According to PBEsol+SOC, Fe₃MnNi₂Pt₆ (C2/m, no. 12) (remark: not the ground state) has a DOS near EF (about ±0.4 eV) of 1.012 states/eV per atom, a maximum spin magnetic moment on a single atom of 3.394 μ_B and a largest orbital moment magnitude on any atom of 0.068 μ_B.
According to AM05, Nb₆Ti₂Zr (Fmmm, no. 69) has a DOS near EF (about ±0.4 eV) of 1.535 states/eV per atom.
At the DFT-r2SCAN level, Lu₂S₄Sc (Cm, no. 8) shows a DOS near EF (about ±0.4 eV) of 0.276 states/eV per atom, a frequency of the highest optical mode at Γ in the computed cell of 352.5 1/cm and a mixing energy relative to Sc₃S₄ and Lu₃S₄ in the C2/m structure of 0.382 meV/atom.
According to DFT (LDA), AlCu (P2₁/m, no. 11) has a DOS near EF (about ±0.4 eV) of 0.262 states/eV per atom.
At the DFT-PBEsol level, VMoSiGe3 (Cm) shows a DOS near EF (about ±0.4 eV) of 0.366 states/eV per atom, a Hill shear modulus of 136.0 GPa, a Hill Young's modulus EH of 322.8 GPa, a frequency of the highest optical mode at Γ in the computed cell of 339.8 1/cm, a mixing energy relative to VMoSi₄ and VMoGe₄ in the C2/m structure of 16.71 meV/atom and a Voigt-Reuss-Hill Poisson ratio ν_VRH of 0.187.
According to DFT-r2SCAN, Bi₈Pd₃Rh (C2/m, no. 12) has a DOS near EF (about ±0.4 eV) of 0.374 states/eV per atom and a frequency of the highest optical mode at Γ in the computed cell of 112.1 1/cm.
According to DFT-PBEsol, Ta4Au (I4/m) has a DOS near EF (about ±0.4 eV) of 0.863 states/eV per atom.
According to DFT (LDA), OTi₂Zr (Cmmm, no. 65) has a DOS near EF (about ±0.4 eV) of 0.655 states/eV per atom.